Simulation summary

When the surface reaction Ru(OH)_ads → RuO_ads + H_ads on RuAl(110), Al/Ru termination is calculated with RPBE//rev-vdW-DF2 (remark: this method puts whole depositions too far uphill), the energy change of the surface reaction, each species adsorbed on its own is -0.01 eV.
When a C atom (bonded to 5 Ti at 2.00 to 2.11 Å; 2.0 Å from the defect's centre; 2.2 Å into the electrode from the electrode's other outer plane) at a Ti vacancy (4.1 Å into the electrode from the electrode's outer plane) in a stack of Ti3AlC(001)/m-HfO2(001)/Ti3AlC(001) MIM structure is calculated with r2SCAN ΔSCF (remark: atoms' shifts narrowly missed their lab check; one small model of the interface; the stack's own moments are left out), the ΔBE (C 1s, same atom, with defect minus without) is -0.39 eV.
When rutile TiO2 with 1 Gd for Ti and 1 Ta for Ti in 16 formula units (lowest arrangement found, stress-free, space group Cm, the ideal rutile cell's axes a ≤ b) is calculated with r2SCAN+rVV10 (remark: not checked against measurements; the rutile cell can't hold a distortion that may lower it; functionals disagree on how polar it is; undoped rutile TiO2 comes out much too soft; includes local shifts around the defects), the mean polar off-centring of titanium along the a axis is 0.005 Å, the b component of the average Ti polar displacement is 0.005 Å and the average c-axis polar displacement of titanium atoms is 0.046 Å.
We ran HISS on interstitial oxygen close to the interface of m-HfO2(001) with amorphous SiO2 (0.3 Å into the monoclinic HfO2 from interface 2, bonded to 2 Si at charge +2, bonded to 2 Si at charge -2, Fermi level at the VBM of monoclinic HfO2, against O2 molecules) (remark: one site in one model; the defect moves or rebonds away from this site; not checked against measurements) and found that its E^f (q = +2) is -2.71 eV, its E^f (q = 0) is 0.86 eV, its E^f (q = -1) is 4.18 eV and its E^f (q = -2) is 6.98 eV.
We ran HSE06 on a nearest-neighbor C_Si–F_i pair in silicon (Si) (total magnetic moment 1 μB for q = 0 and 0 μB for q = -1, metastable configuration at q = -1) (remark: one charge is never the lowest (negative U); one charge would lose its carrier to a band; from an extrapolated curve; such values missed their lab check) and found that its E_rel (q = -1, from the q = 0 geometry) is 0.13 eV and its Huang–Rhys factor on the q = -1 potential energy surface, starting from the q = 0 structure is 5.2.
We ran binary-encounter-Bethe (BEB) theory on G0W0 levels//ωB97X-D3(BJ) on gaseous TiCl(OH)2 (name: chlorodihydroxotitanium) (remark: not checked against measurements) and found that its total electron-impact ionization cross section at 10 eV is 0.0737 Å², its total electron-impact ionization cross section at 12 eV is 0.291 Å², its total electron-impact ionization cross section at 15 eV is 1.80 Å², its total electron-impact ionization cross section at 20 eV is 4.29 Å², its total electron-impact ionization cross section at 30 eV is 7.67 Å² and its total electron-impact ionization cross section at 50 eV is 10.5 Å².
We ran LAK on r2SCAN geometries on an O atom (bonded to 2 In and 1 Ga at 1.81 to 2.12 Å) in amorphous In-Ga oxide (In:Ga = 2:1) (defect-free, quenched sample 7) (remark: such values missed their lab check; a learned potential made the glass) and found that its C_Q(¹⁷O) is 4.91 MHz.
We ran r2SCAN-D4/SMD//B3LYP-D4 on the aqueous cleavage of the Si-N bond of Si(NHSiH3)(NH2)2-NHSiH3 (a cluster model of silicon nitride) by HF2⁻ with NH4⁺ (3 further explicit waters, etchant at 1 mol/L, its parts already together, associative path) (remark: this method missed its lab check) and found that its G_rel of the reactant complex (RC) at 25 °C, with the infinitely separated reactants set to zero is 6.0 kJ/mol, its Gibbs free energy of the first transition state (Si-F bond formation) relative to the separated reactants at 25 °C is 14.3 kJ/mol, its Gibbs free energy at 25 °C of adduct intermediate Int1 referenced to the infinitely separated reactants is -50.3 kJ/mol, its Gibbs free energy of the second transition state (H transfer) relative to the separated reactants at 25 °C is -39.0 kJ/mol, its Gibbs energy ΔG of the 2nd intermediate (addition complex) relative to the infinitely separated reactants at 25 °C is -36.8 kJ/mol and its Gibbs energy of the third activated complex (Si-F bond forming) minus the summed Gibbs energies of the individual reactants at 25 °C is -4.3 kJ/mol.
We ran r²SCAN on a Zn atom (bonded to 4 O; 3.04 Å from the defect) at interstitial H (charge -1; as a hydroxyl; nearest metals Ga at 2.4 Å, Zn at 2.4 Å, Zn at 2.8 Å, Zn at 3.0 Å and Zn at 3.1 Å) in amorphous Ga-Zn-O with Ga:Zn = 1:5 (remark: such values missed their lab check; a learned potential made the glass; metals trap two of the electrons, and in HSE06 such forms are almost never as stable as charge +1; includes a lasting rearrangement of the glass) and found that its C_Q (e²qQ/h) of ⁶⁷Zn is 20.4 MHz and its EFG tensor asymmetry is 0.33.
When W diffusion along the bcc Mo Σ5[001](310) STGB is calculated with r²SCAN (remark: this method missed its lab check), the diffusion barrier of the W_MoV_Mo pair along [001] is 1.57 eV, the diffusion barrier of the W_MoV_Mo pair along [1-30] is 1.72 eV, the migration energy of the W interstitial or interstitialcy along [001] is 0.98 eV and the migration energy of the W interstitial or interstitialcy along [1-30] is 1.38 eV.
We ran r2SCAN+rVV10//rev-vdW-DF2 on solid Pd(C8H8F6NO2)2 (C8H8F6NO2 has SMILES COCCN=C(C=C([O-])C(F)(F)F)C(F)(F)F) (molecular crystal, P-1, Z = 2 (primitive cell), ordered model of the disordered structure) (remark: the same calculation in rev-vdW-DF2 missed its lab check on differences between like compounds; melting and decomposition are ignored) and found that its vapour pressure at 25 °C expressed as log₁₀(p/Pa) is -9.1, its vapour pressure at 100 °C expressed as log₁₀(p/Pa) is -3.5, its vapour pressure at 150 °C expressed as log₁₀(p/Pa) is -0.8, its vapour pressure at 200 °C expressed as log₁₀(p/Pa) is 1.2 and its T_subl at p_sat = 1 Torr is 499 K.
We ran HSE06 on B_N in gallium(III) nitride (GaN) (net charge: -1, unpaired electrons: 1) (remark: from a small supercell, whose images affect the defect strongly) and found that its smallest eigenvalue of the on-site force-constant matrix of B is 14.6 eV/Å², its middle eigenvalue of the on-site force-constant matrix of B is 17.2 eV/Å² and its maximum principal value of the onsite force-constant tensor Φii of the boron atom is 19.6 eV/Å².
When a C atom (bonded to 3 H and C) of intact adsorbed Si(nPr)Cl3 on surface-hydroxylated m-ZrO2(-111) (4.5 OH_br/nm²) (adsorbed at a surface density of 0.75 × 10¹⁴ per cm²) is calculated with PBEsol ΔSCF on r2SCAN+rVV10 geometries (remark: not checked against measurements; partly dissociated, with a bond stretched by over 18%; at best metastable, as a reacted form is lower; a bond of the surface opens), the core-level C 1s binding-energy shift (relative to C bonded to 3 H and C in gaseous Si(nPr)Cl3) is -1.48 eV.
We ran r2SCAN+rVV10//rev-vdW-DF2 on the splitting of Al(CH2CHCH2)Cl* into AlCl* and CH2CHCH2* on the Ni2Al3(10-11) surface with aluminum as the outermost layer (remark: the same calculation in rev-vdW-DF2 missed its lab check) and found that its intrinsic activation energy of the surface step, from the adsorbed reactant is 0.83 eV.
When a surface O atom (bonded to H and 2 Hf, and to Hf of the adsorbate; 0.2 Å above the adsorbate-free surface's top heavy atom) beside the adsorbed product of the step O-HfCl3* + H2O → O-HfCl2(OH)* + HCl (earlier: HfCl4 binds at O-H and loses Cl as HCl) on surface-hydroxylated m-HfO2(001) (7.6 OH_br/nm²) (adsorbed at a surface density of 0.95 × 10¹⁴ per cm²) is calculated with HSE06 ΔSCF on r2SCAN+rVV10 geometries (remark: its lab check passed, but had no case like this; the product may have lower forms), the O 1s core ionization energy (relative to the vacuum level of the surface with no adsorbate, calibrated using one experimental peak) is 537.31 eV and the O 1s binding energy shift relative to the substrate peak is 2.00 eV.
We ran binary-encounter-Bethe (BEB) theory on G0W0 levels//ωB97X-D3(BJ) on gaseous VI (name: vanadium monoiodide) (remark: not checked against measurements) and found that its k_ion (Maxwellian electrons, kBT = 2 eV) is 1.1e-15 m³/s, its k_ion (Maxwellian electrons, kBT = 3 eV) is 6.3e-15 m³/s, its k_ion (Maxwellian electrons, kBT = 5 eV) is 2.9e-14 m³/s and its k_ion (Maxwellian electrons, kBT = 10 eV) is 1.1e-13 m³/s.